First-principles data

compound & symmetry & system & functional & remark & result \\
\hline
IrSn2 & Fm-3m & - & TM & - & density of states N(E) averaged over approximately EF ± 0.4 eV 0.432 states/eV per atom \\
Ca2Cu2AsSb & P-6m2 & neutral H interstitial, 24-atom cell & DFT (r2SCAN) & - & displacement d_max of the most displaced host atom 0.276 Å \\
Ca4Cl6O & #186 & - & hybrid DFT (HSE06) & - & theoretical largest gap near EF 6.742 eV; theoretical occupied-unoccupied gap 6.742 eV \\
ordered NiGa0.8Al0.2 (110) surface & #123 & 4.1 Å film & DFT (LDA) & - & density of states N(E) averaged over approximately EF ± 0.2 eV 0.690 states/eV per atom \\
Ac2Cu2O2SSe & #74 & - & hybrid DFT (HSE06) & - & theoretical electronic band gap 2.6 eV \\
In2ZnZr3 & #123 & - & hybrid DFT (HSE06) & - & density of states N(E) averaged over approximately EF ± 0.2 eV 0.490 states/eV per atom \\
Ag3Al5 & P4mm & Cd substituting for Al (site 5 of 5), 1 in 20 & DFT (r2SCAN) & - & substitutional energy 0.3 eV \\
GaHf2Zn2 (100) surface & #65 & 10.5 Å film & SCAN+rVV10 & - & work function φ 4.6 eV \\
magnesium orthovanadate (0001) surface & #166 & 4.6 Å film & DFT (LDA) & doubtful: it includes the strain energy of another functional's geometry & γ_surf 2.2 J m-2 \\
CaPtSi (001) surface & #198 & 6.3 Å film & DFT (r2SCAN) & - & theoretical electronic band gap 0.0 eV \\
CoMnO4 & #12 & two-dimensional structure, 1 layer & DFT (r2SCAN) & - & CBM depth below vacuum 7.7 eV \\
CuPd2Ta (110) surface & #123 & 10.0 Å film & hybrid DFT (HSE06) & doubtful: it includes the strain energy of another functional's geometry & γ_surf 1.9 J m-2 \\
HfNi4Al3 & P4/mmm & - & hybrid DFT (HSE06) & - & density of states N(E) averaged over approximately EF ± 0.4 eV 0.365 states/eV per atom \\
Bi2MnO6Pd & #146 & iron substitutional on manganese, 1 in 4 & MS-B86bl & not the ground state; doubtful: it includes the strain energy of another functional's geometry & substitutional energy 0.9 eV \\
AgBiIn (110) surface & #216 & 12.0 Å film & hybrid DFT (HSE06) & - & work function φ 4.2 eV \\
WC-type hafnium monosulfide & - & - & v2-sregTM & - & density of states N(E) averaged over approximately EF ± 0.4 eV 0.111 states/eV per atom \\
Li2CdSiS4 & I-4 & - & r2SCAN+D4 & - & directionally averaged hole effective mass (harmonic mean) 1.442 m0 \\
BaP4Pd2 (100) surface & #139 & 6.8 Å film & DFT-PBEsol & - & work function φ 4.1 eV \\
BaO4PbV & #63 & - & MACE-MPA-0 (machine-learned potential) & - & maximum phonon frequency at Γ (simulation cell) 580.2 1/cm \\
Cd2HgSe3 & #146 & neutral cadmium-on-mercury antisite defect (site 2 of 2), 24-atom cell, from the pure elements & MACE-MPA-0 (machine-learned potential) & - & energy of formation -0.9 eV \\
CeNiZn (10-10) surface & #189 & 5.9 Å film & DFT-PBEsol & - & density of states N(E) averaged over approximately EF ± 0.2 eV 2.749 states/eV per atom; DOS spin polarization near EF 56.57 %; highest spin magnetic moment among all atomic sites 0.779 μ_B \\
F5Pd2 & #2 & neutral fluorine monovacancy (site 3 of 5), 28-atom cell & DFT-PBEsol & - & density of states N(E) averaged over approximately EF ± 0.4 eV 0.537 states/eV per atom \\
Au2InZn2 & #139 & neutral zinc-on-indium antisite defect, 25-atom cell & DFT (r2SCAN) & - & density of states N(E) averaged over approximately EF ± 0.4 eV 0.315 states/eV per atom \\
Ba2LaTaO6 & R-3 & N substituting for O, 1 in 18 & DD-PBE0 & - & theoretical largest gap near EF 2.585 eV; theoretical occupied-unoccupied gap 2.585 eV; net spin magnetization integrated over the cell 1 μ_B; highest spin magnetic moment among all atomic sites 0.698 μ_B \\